DFT results

Compound  Space group  Method  Result
SrIrPdIn2  P4/nmm  r²SCAN  shortest Ir–In bond length 2.63 angstrom; shortest Pd–In bond length 2.67 angstrom; shortest Sr–Ir bond length 3.48 angstrom
Bi3SbS6  P2_1/m  r2SCAN + spin-orbit coupling  valence-band spin-splitting energy 0.00 meV; valence-band spin-splitting strength αv 0.00 eV Å; spin splitting of the conduction band 0.00 meV; spin-splitting parameter α of the conduction band 0.00 eV Å
Ba6ON2F3  C2/m  r²SCAN  N NQCC (absolute value) 0.207 MHz; highest N NQR frequency 0.156 MHz
Ca2Ir2InSn3  Cm  r²SCAN  unscreened Drude plasma frequency ħω_p 4.30 eV; minimum Drude plasma frequency over polarization directions 3.56 eV; solar absorptivity of the opaque material 47 %; luminous transmittance T_lum for a 10 nm thin film 32 %; mean imaginary dielectric constant ε₂ due to interband transitions at wavelengths of 800 to 2500 nm 24